formula & space group & case & functional & result \\
\hline
rhombohedral ordered In0.6Al0.4P0.8Sb0.2 & R3m & - & optB88-vdW & mean density of states in a window of roughly ±0.2 eV centred on EF 0.066 states/eV per atom \\
FeNO2F6 & Cmmm & at 6 GPa & HSE06+D3(BJ) & net magnetization 0.3 μB per atom \\
orthorhombic Nb3Ru & Immm & - & r2SCAN & electron-phonon coupling parameter 0.337; mean free path of electrons at 300 K 10.90 nm \\
tetragonal As4BeSi2Zn & I-42m & - & PBEsol & ΘD (elastic) 411.0 K \\